First-principles data

Crystal & Space group & Functional & Electron band mass [m0] \\
\hline
P4O7S & P-1 & r2SCAN+rVV10 & 1.80 \\
Cs3Ca(AsO4)2 & C2/m & DFT-r2SCAN & 3.90 \\
Tl2SeOF4 & Cmcm & r2SCAN+rVV10 & 0.50 \\
K2BaFeO4 & I-4 & r2SCAN+U & 6.00 \\